Calculated properties

monoclinic As4Te3 in C2/m / rev-vdW-DF2 / D(E) averaged from about 0.4 eV below to about 0.4 eV above E_F: 0.199 states/eV per atom
tetragonal Ca5RhPd4 in P4/mmm / SCAN+rVV10 / D(E) averaged from about 0.2 eV below to about 0.2 eV above E_F: 0.345 states/eV per atom
monoclinic Mg8Pd2Ag4SnSi in C2/m / DFT (PBEsol) / atomic volume: 17.7 Å³ per atom
ScPt, (110) film, about 14 Å thick, with Pd for the outermost Pt / HSE06 hybrid DFT / work function Φ: 3.65 eV
(010)-oriented monoclinic Ag6ZnGa5 surface in C2/m, 13.1 Å film / DFT-LDA / work function Φ: 4.58 eV
orthorhombic InCuHfSe3 in Cmcm, Pb incorporated on the In sublattice (PbIn), 1 in 6 / HSE06 hybrid DFT (remark: doubtful) / calculated largest eigenvalue gap in the neighborhood of the Fermi level: 0.816 eV / net spin magnetization integrated over the cell: 1 Bohr magnetons
(110)-oriented cubic Au2Al surface in Fm-3m, 8.5 Å film / r2SCAN meta-GGA / D(E) averaged from about 0.2 eV below to about 0.2 eV above E_F: 0.330 states/eV per atom
trigonal Fe7GaAl4 in P-3m1 / DFT (PBEsol) / D(E) averaged from about 0.4 eV below to about 0.4 eV above E_F: 0.824 states/eV per atom / spin polarization P close to the Fermi level: -30.31 % / maximum site-projected spin moment: 2.184 Bohr magnetons